Calculations on a defect pair of a substitutional scandium impurity at the hafnium site and a substitutional tantalum impurity at the hafnium site (Sc_Hf–Ta_Hf) in HZO in No. 7 (polar orthorhombic phase, Hf and Zr in alternate (001) planes, charge +1, spin 1/2, about C1 symmetry, nucleus: Sc with 7 O at 2.11 to 2.42 Å, part of the defect, 2.16 Å from the atom with the most spin) with DFT-HSE06 (remark: transition-metal guests' couplings missed their lab check) yield a ⁴⁵Sc principal hyperfine coupling constant (smallest in magnitude) of -14.4 MHz, a principal ⁴⁵Sc hyperfine coupling constant (second largest in magnitude) of -14.7 MHz, a ⁴⁵Sc A-tensor principal component of largest magnitude of -15.5 MHz and a core-polarization contribution to the ⁴⁵Sc isotropic hyperfine coupling constant of 1.41 MHz.
Calculations on a defect pair of a substitutional scandium impurity at the magnesium site and a substitutional scandium impurity at the magnesium site (Sc_Mg–Sc_Mg) in magnesium oxide (charge 0, spin 1, about D2h symmetry, nucleus: Sc with 6 O at 2.17 to 2.25 Å, part of the defect and with the most spin, mean of 2 alike) with DFT-HSE06 (remark: transition-metal guests' couplings missed their lab check; the orbital term is left out, and may be large) yield a ⁴⁵Sc principal hyperfine coupling constant (smallest in magnitude) of 15.2 MHz, a principal ⁴⁵Sc hyperfine coupling constant (second largest in magnitude) of -19.9 MHz, a ⁴⁵Sc A-tensor principal component of largest magnitude of -21.7 MHz and a core-polarization contribution to the ⁴⁵Sc isotropic hyperfine coupling constant of -62.1 MHz.